| compound | symmetry | system | method | remark | E$_{f}$ [eV] |
|---|---|---|---|---|---|
| Pt$_{5}$Cu$_{3}$ | P1 | neutral Pt-site vacancy (site 4 of 5), 24-atom supercell, Cu-rich conditions | rev-vdW-DF2 | doubtful: it includes the strain energy of another functional's geometry | 1.18 |
| ordered Mg$_{0.125}$Zn$_{0.875}$O | Cm | neutral Zn-site vacancy (site 3 of 7), 32 atoms per supercell, pure elements as reference | PBEsol | - | 5.56 |
| BaTiAs$_{2}$O$_{8}$ | P$\bar{3}$ | neutral Ti on the As site, 36 atoms per supercell, pure elements as reference | PBEsol | doubtful: the cell isn't fully relaxed | -2.82 |
| Pd$_{5}$Al$_{2}$ | P$\bar{1}$ | neutral Al-site vacancy, 28-atom supercell, Al-rich conditions | PBEsol | - | 3.24 |
| RuIrCo | I4mm | neutral Co-site vacancy, 27 atoms per supercell, pure elements as reference | PBEsol | - | 2.19 |
| MoNi$_{6}$Al | P4/mmm | neutral Mo-site vacancy, 32 atoms per supercell, pure elements as reference | HSE06 | doubtful: it includes the strain energy of another functional's geometry | 0.25 |
| Eu$_{2}$O$_{2}$S | P$\bar{3}$m1 | neutral S-site vacancy, 30 atoms per supercell, pure elements as reference | PBEsol | - | 1.19 |
| Ta$_{2}$TiSi$_{3}$C$_{6}$ | P3m1 | neutral Si-site vacancy (site 1 of 3), 36 atoms per supercell, pure elements as reference | PBEsol | - | 6.08 |
| YSc2Al3N6 | P-3m1 | neutral Sc-on-Y antisite, 48-atom cell, from the pure elements | r2SCAN+rVV10 | - | -1.24 |
| InAl$_{5}$N$_{5}$P | Cm | neutral N-site vacancy (site 2 of 5), 36 atoms per supercell, pure elements as reference | r2SCAN+SOC | - | 5.03 |
| RbCrSe$_{2}$ | R3m | neutral Se-site vacancy (site 1 of 2), 28 atoms per supercell, pure elements as reference | HSE06 | doubtful: it includes the strain energy of another functional's geometry | 2.73 |
| Li2H4O2BrI | Pmm2 | neutral H vacancy (site 1 of 2), 40-atom cell, from the pure elements | HSE06 | - | 2.39 |
| MoCu$_{5}$ | R$\bar{3}$c | neutral Cu-site vacancy (next to 9 Cu and 3 Mo), 36-atom supercell, Cu-rich conditions | r²SCAN | - | 1.44 |
| Zr$_{2}$Ti$_{6}$Si$_{7}$Ge | Cm | neutral Ti-site vacancy (site 5 of 5), 32 atoms per supercell, pure elements as reference | HSE06 | doubtful: it includes the strain energy of another functional's geometry | 3.71 |
| Sc2Rh5AlB2 | P4/mbm | neutral Sc vacancy, 40-atom cell, from the pure elements | HSE06 | doubtful: it includes the strain energy of another functional's geometry | 4.43 |
| AgCuIn$_{4}$ | Fmmm | neutral Cu-site vacancy, 24 atoms per supercell, pure elements as reference | PET-OMat-S (machine-learned potential) | - | 0.24 |
| BaAg12 | C2/m | neutral Ag vacancy (site 1 of 3), 26-atom cell, Ba-rich | PBEsol | - | 0.92 |
| Ca5MgGa2 | Fmmm | neutral Mg vacancy, 32-atom cell, from the pure elements | LDA | doubtful: it includes the strain energy of another functional's geometry | 0.59 |
| ordered Ta$_{0.25}$Nb$_{0.75}$C | Pm$\bar{3}$m | neutral C-site vacancy (next to 4 Nb and 2 Ta), 32 atoms per supercell, pure elements as reference | PBEsol | doubtful | 0.44 |
| Sr2Ag2ZrS5 | C2/m | neutral Ag vacancy, 30-atom cell, from the pure elements | LDA | doubtful: it includes the strain energy of another functional's geometry | 0.88 |
| AlB$_{3}$P$_{3}$As | Pm | neutral As-site vacancy, 32 atoms per supercell, pure elements as reference | HSE06 | doubtful: it includes the strain energy of another functional's geometry | 3.28 |
| ordered InP$_{0.375}$As$_{0.625}$ | R3m | neutral O interstitial, 48 atoms per supercell, pure elements as reference | PBEsol | - | -1.53 |
| HfZr$_{2}$Rh$_{2}$NiAl$_{3}$ | Cm | neutral Hf on the Rh site, 27 atoms per supercell, pure elements as reference | optB88-vdW | doubtful: it includes the strain energy of another functional's geometry | 3.44 |
| Ti$_{2}$Co$_{3}$Al | P4/mmm | neutral Co-site vacancy (next to 4 Al and 4 Ti), 24 atoms per supercell, pure elements as reference | PBEsol | - | 1.47 |